Computed values

With vdW-DF, we obtain for neutral interstitial carbon in rhombohedral Mg₂Pt₃Ga₂ [R-3m, No. 166] (28-atom cell, from the pure elements) (remark: doubtful: it includes the strain energy of another functional's geometry) a defect formation enthalpy ΔHf of 3.71 eV.

Calculations on a neutral missing boron atom in rhombohedral SrInB₂O₆ [R-3, No. 148] (40-atom cell, from the pure elements) with r2SCAN meta-GGA yield a defect formation enthalpy ΔHf of 6.51 eV.

Calculations on a neutral missing uranium atom in tetragonal UAsTe [P4/nmm, No. 129] (24-atom cell, from the pure elements) with AM05 (remark: doubtful: it includes the strain energy of another functional's geometry) yield a defect formation enthalpy ΔHf of 1.25 eV.

With DFT (PBEsol), we obtain for a neutral missing rhodium atom (site 2 of 2) in tetragonal NbFeRh₆ [P4/mmm, No. 123] (32-atom cell, from the pure elements) a defect formation enthalpy ΔHf of 2.63 eV.

Calculations on a neutral missing fluorine atom (site 3 of 4) in monoclinic TlInTiF₆ [Cm, No. 8] (36-atom cell, from the pure elements) with SevenNet-0 (machine-learned potential) yield a defect formation enthalpy ΔHf of 4.08 eV.

With HSE06 hybrid DFT, we obtain for a neutral Cu interstitial in Mg3CdZn4S8 [Cm] (32-atom cell, from the pure elements) (remark: doubtful: it includes the strain energy of another functional's geometry) a defect formation enthalpy ΔHf of 2.69 eV.

Calculations on a neutral missing tellurium atom (next to 3 Zr) in trigonal ZrTiSe₂Te₂ [P3m1, No. 156] (24-atom cell, from the pure elements) with rev-vdW-DF2 yield a defect formation enthalpy ΔHf of 2.72 eV.

Calculations on a neutral missing calcium atom (next to 3 Al and 4 Si) in orthorhombic Ca₄Al₃Si [Pmm2, No. 25] (32-atom cell, from the pure elements) with HSE06 hybrid DFT (remark: doubtful: it includes the strain energy of another functional's geometry) yield a defect formation enthalpy ΔHf of 2.65 eV.

With DFT (PBEsol), we obtain for a neutral silver-on-scandium antisite defect in tetragonal Sc₂FeAg [P4/mmm, No. 123] (32-atom cell, from the pure elements) a defect formation enthalpy ΔHf of 1.12 eV.

Calculations on a neutral Co-on-Pu antisite in PuCo2Si2 [Fmmm] (30-atom cell, from the pure elements) with rVV10 (remark: doubtful: it includes the strain energy of another functional's geometry) yield a defect formation enthalpy ΔHf of 3.31 eV.

With DFT (PBEsol), we obtain for a neutral missing platinum atom in monoclinic MnFe₂Pt₂Ni₅ [C2/m, No. 12] (30-atom cell, from the pure elements) a defect formation enthalpy ΔHf of 1.96 eV.

With r2SCAN meta-GGA, we obtain for a neutral S interstitial in SrCaY4S8 [R3m] (28-atom cell, from the pure elements) a defect formation enthalpy ΔHf of 0.48 eV.

With r2SCAN meta-GGA, we obtain for neutral interstitial scandium in rhombohedral NaScPb₂O₆ [R3, No. 146] (30-atom cell, from the pure elements) a defect formation enthalpy ΔHf of -5.91 eV.

With r2SCAN+D3(BJ), we obtain for a neutral missing silver atom (site 2 of 2) in hexagonal AgI [P6₃mc, No. 186] (32-atom cell, I-rich) a defect formation enthalpy ΔHf of 0.01 eV.

With r2SCAN meta-GGA, we obtain for a neutral Ge-on-Ti antisite (site 1 of 2) in Ti3NbGe8 [C222] (24-atom cell, from the pure elements) a defect formation enthalpy ΔHf of 4.45 eV.

With BEEF-vdW, we obtain for a neutral missing palladium atom in tetragonal Pt₉Pd₂Sb [P4/mmm, No. 123] (24-atom cell, from the pure elements) (remark: doubtful: it includes the strain energy of another functional's geometry) a defect formation enthalpy ΔHf of 0.46 eV.